compound & symmetry & case & method & remark & result \\
\hline
substrate-free ZrO2 film 6 cation layers thick, cut parallel to the (001) plane of the monoclinic P21/c crystal & - & 2×1 cell, bare, doped with 2 N for O and 1 O vacancy per 54 Å² cell, dopants in the middle layers & PBEsol on r²SCAN+rVV10 geometries & not checked against measurements; the doped film is only metastable & dissolution energy of N from NH3 with formation of H2O 2.869 eV per N; absolute change in vacuum-level offset upon doping 0.13 eV \\
α-cristobalite SiO2(101) with a single-silanol density of 4.9 nm⁻² & - & band of the O-H stretch of OH bonded to Si (one mode per cell) at the reacting site after the step Hf-O-H* + ZnEt2 → Hf-O-ZnEt* + C2H6 (earlier: HfCl4 binds at O-H and loses Cl as HCl, then H2O replaces the grafted group's Cl with OH, releasing HCl (three times)), 1.6 nm² per periodic cell & rev-vdW-DF2 & such values missed their lab check in r2SCAN+rVV10; the product may have lower forms & ν̃_harm 3639 1/cm \\
adsorbed CH3CH2OH on Mo(110) with preadsorbed (CH3)3CN at 2.9 per nm² & - & slab cell with a surface area of 1.75 nm² & rev-vdW-DF2 & this method missed its lab check on clean surfaces & adsorption energy E_ads (negative = bound) -0.62 eV \\
wurtzite gallium nitride & - & Zn_Ga-Fe_Ga complex, net charge -1, electron spin 5/2, roughly Cs local symmetry & DD-PBE0 on HSE06 geometries & - & total iron spin population 4.05 electrons; total gallium spin population 0.12 electrons; total nitrogen spin population 0.81 electrons; total zinc spin population 0.01 electrons \\
Si substituting for Ta at the (10-12) twin boundary in WC-type TaN & - & one solute atom per 0.69 nm² & r2SCAN & not checked against measurements & min E_seg vs. substitutional solute in bulk TaN (E_seg < 0: segregation favored) -1.99 eV \\
reaction Co(acac)3(g) + 2 SiH4(g) → CoSi2(s) + 9/2 C2H2(g) + 6 CO(g) + 10 H2(g) & - & acac: acetylacetonate & optB88-vdW//rev-vdW-DF2 & this method missed its lab check, putting depositions too far uphill & reaction energy (electronic) 18.94 eV; reaction free energy ΔG(T = 200 °C, pi = 1 bar for each gas) 4.71 eV; reaction free energy ΔG(T = 300 °C, pi = 1 bar for each gas) 2.22 eV; reaction free energy ΔG(T = 400 °C, pi = 1 bar for each gas) -0.29 eV \\
amorphous In-Zn oxide (In:Zn = 1:5) & - & O atom (bonded to 4 Zn; 2.52 Å from the defect) at an O vacancy holding two H (charge +2; as one H on metal and a hydroxyl; the missing O was bonded to 4 Zn; nearest metals Zn at 1.7 Å, Zn at 2.0 Å, Zn at 2.2 Å, Zn at 2.6 Å and In at 3.1 Å) & LAK on r²SCAN geometries & such values missed their lab check; a learned potential made the glass; includes a lasting rearrangement of the glass; the sign means little, as η is near 1 & C_Q(¹⁷O) 1.22 MHz \\
adsorbed BH3 on Rh(211) bearing 1.7 preadsorbed 1,1,1,5,5,5-hexafluoroacetylacetonate (hfac) groups per nm² & - & 1.78 nm² cell, hfac: hexafluoroacetylacetonate & rev-vdW-DF2 & this method missed its lab check on clean surfaces; the layer has a lower arrangement that the search missed; the search may have missed a lower arrangement of the layer & adsorption energy E_ads (negative = bound) -2.69 eV \\
otherwise clean AlAs(110) & - & reaction CH3* + H* → CH4(g) (recombinative desorption) at two bonded surface atoms (Al-CH3 and As-H), 1.36 nm² cell & r²SCAN+rVV10 & its k-points omit Γ, so the gap may be too wide & slab LUMO energy relative to vacuum after the reaction step (any gaseous product removed) -3.96 eV \\
amorphous ternary oxide containing indium and zinc in a mole ratio of 1 to 2 & - & O atom (bonded to 1 In and 3 Zn; 2.51 Å from the defect) at an O vacancy holding two H (charge +2; as one H on metal and a hydroxyl; the missing O was bonded to 1 In and 3 Zn; nearest metals Zn at 1.7 Å, In at 1.9 Å, Zn at 2.2 Å, Zn at 2.7 Å and In at 3.3 Å) & HSE06 on r²SCAN geometries & such values missed their lab check; a learned potential made the glass & C_Q(¹⁷O) -2.04 MHz \\
the reaction Cu(CH3C(O)CHC(CH2)O)(P(CH3)3)* → Cu(P(CH3)3)* + CH3C(O)CHC(CH2)O* on Al/Cu-terminated θ-CuAl2(101) & - & - & harmonic transition-state theory on RPBE//rev-vdW-DF2 & the saddle has no imaginary mode on a rigid slab; DFT didn't follow the whole path; an earlier saddle may be higher & lg(k_fwd/s⁻¹) at 200 °C 13.0; lg(k_fwd/s⁻¹) at 300 °C 13.1; lg(k_fwd/s⁻¹) at 400 °C 13.1; log10 of the reverse rate constant in s⁻¹ at 300 °C, per site at unit coverages 5.6 \\
titanium trialuminide & I4/mmm & free-standing 1.83 nm thick (112) film, D0₂₂ structure, 8 atomic layers & r2SCAN & magnetic here, unlike the bulk, perhaps spuriously; functionals differ widely on its moments & N(EF) 0.435 states/(eV atom) \\
diamond cubic silicon & - & H_i-Ag_Si complex, charge 0, spin 1, about C3v symmetry, nucleus: Si with 4 Si at 2.34 to 2.36 Å, 5.81 Å from the atom with the most spin, mean of 3 alike & DD-PBE0 on HSE06 geometries & not fully relaxed; the isotropic part lacks core polarization & isotropic HFCC of ²⁹Si -3.76 MHz; anisotropic ²⁹Si hyperfine constant b (A∥ = a + 2b) -0.68 MHz \\
NbSi2(10-12) surface reaction NbF5* → NbF4* + F* (Si-terminated slab, 13.7 at./nm² of preadsorbed Si) & - & slab cell with a surface area of 1.53 nm² & rev-vdW-DF2 & the layer has a lower arrangement that the search missed & Nb-F bond length in the transition state (breaking bond) 2.85 Å; imaginary frequency of the transition state (magnitude, rigid slab) 30 1/cm; net Bader charge of the adsorbate at the transition state -0.76 e; ZPE correction to the forward barrier -0.01 eV \\
hafnium carbide & Fm-3m & In_i diffusion & PBEsol on r²SCAN geometries & not checked against measurements & migration barrier in all three dimensions 3.57 eV; solution energy at the highest saddle point, relative to bulk In 13.01 eV; energy cost of the true interstitial over the most stable form, where it replaces a host atom on its site 2.11 eV; direct interstitial hopping barrier (no intermediate substitutional configuration) 1.46 eV \\
CH3CH(CH3)OH(ads) → CH3C(CH3)OH(ads) + H(ads) on Ir(111) at a CO precoverage of 7.8 nm⁻² & - & slab cell with a surface area of 1.03 nm² & harmonic transition-state theory on RPBE//rev-vdW-DF2 & the barrier may be too high, as the path starts above the reactants' lowest state; the layer rearranges into a higher form than its reference, and a lower one may exist; the barrier may be too low, as DFT didn't follow the whole path; any barrier to entering the layer is left out; may be too fast, as any rise to the separated fragments isn't counted & log10 of the probability of reaction per impinging gas molecule at 300 °C, provided the layer does not block it -19.5 \\
titanium monosilicide & Pnma & Sb_Ti defect & r2SCAN & - & QTAIM atomic charge q(Sb) -0.05 e; local magnetic moment on Sb 0 Bohr magnetons; Ω_rel 12.9 Å3; d_min(Sb-Si) 2.50 Å; d_min(Sb-Ti) 2.92 Å \\
the gas-phase ligand exchange Rh(CH3)2Cl + Al(CH3)3 → Rh(CH3)3 + Al(CH3)2Cl & - & - & ωB97M-V//ωB97X-D3(BJ) & not checked against measurements & H(products) − H(reactants) at 298 K -87.9 kJ mol⁻¹; ΔGr at 1 bar and 100 °C -85.0 kJ mol⁻¹; ΔGr at 1 bar and 200 °C -84.6 kJ mol⁻¹; ΔGr at 1 bar and 300 °C -84.1 kJ mol⁻¹; ΔGr at 1 bar and 400 °C -83.7 kJ mol⁻¹ \\
a-In–Ga–Zn–O with cation ratio In:Ga:Zn = 1:3:2 & - & Ga atom (bonded to 4 O; 2.95 Å from the defect) at an O vacancy (charge +2; the missing O was bonded to 2 Ga and 1 Zn; nearest metals Ga at 2.0 Å, Zn at 2.2 Å, Ga at 2.2 Å, Ga at 2.9 Å and Ga at 2.9 Å) & r2SCAN & not checked against measurements; a learned potential made the glass; without the cell's charged background, about 0.2 eV higher per unit of positive charge; with the core hole its sign may differ & initial-state chemical shift of the Ga 1s binding energy from its mean in the defect-free film 0.32 eV; initial-state gallium 1s core-electron binding energy minus that of the same atom without the defect 0.18 eV \\
the reaction Co(iPr-amd)2* → Co(CH3CH(CH2)NC(CH3)NCH(CH3)CH3)(iPr-amd)* + H* on Co/Si-terminated CoSi(100) precovered with 20.5 Co per nm² & - & 1.56 nm² cell, iPr-amd: N,N'-diisopropylacetamidinate & harmonic transition-state theory on r²SCAN+rVV10//rev-vdW-DF2 & the same calculation in rev-vdW-DF2 missed its lab check on clean surfaces' barriers; the energy of spin polarization is rev-vdW-DF2's; the slab's lower magnetic state isn't used; may be too fast, as any rise to the separated fragments isn't counted; may be off by tenths of an eV, from the treatment of spin; may be bound too weakly, as this method favours another spin & lg(k_fwd/s⁻¹) at 200 °C 7.8; lg(k_fwd/s⁻¹) at 300 °C 8.7; lg(k_fwd/s⁻¹) at 400 °C 9.3 \\
Σ5 (310)[001] symmetric tilt coincidence-site-lattice boundary in CsCl-type IrAl with Ta occupying the Al site & - & 1 solute atom per 0.85 nm² & RPBE & not checked against measurements & min E_seg vs. substitutional solute in bulk IrAl (E_seg < 0: segregation favored) -1.45 eV \\
bare InAs(110) & - & band of the symmetric N-C stretch of CH3 bonded to N (one mode per cell) at the reacting site after the step SiMe3(NMe2) → SiMe3* + NMe2*, 1.6 nm² cell & r²SCAN+rVV10 & the product may have lower forms & d_avg of the bonds involved in the stretching mode 1.445 Å; longitudinal interatomic force constant (Cartesian IFC) of the bond 20.9 eV/Å² \\
Pd(NH2)(CH3COCHCOCH3) + e⁻ → Pd(NH2)⁺ + CH3COCHCOCH3 + 2 e⁻, gas phase & - & acac: acetylacetonato & PBE0-D3(BJ)//ωB97X-D3(BJ) & not checked against measurements & thermochemical threshold at 0 K 10.62 eV \\
otherwise clean Si(001)-2×1 with a top layer of Ge & - & reaction SbH* → Sb* + H* (decomposition of an adsorbed fragment; the group's H moves to a surface Ge atom that is two bonds from its site) bridging the two atoms of one dimer (Ge and Ge), A_cell = 2.36 nm² & transition-state theory on RPBE//r²SCAN+rVV10 & r2SCAN+rVV10 missed its lab check on barriers; a spin crossing wasn't calculated; the path was followed in a higher electronic state & log₁₀(k/s⁻¹) for barrier crossing at 400 °C 7.5; log₁₀(k/s⁻¹) for barrier crossing at 600 °C 8.7; log₁₀(k/s⁻¹) for barrier crossing at 800 °C 9.5; log₁₀(k/s⁻¹) for barrier crossing at 1000 °C 10.1 \\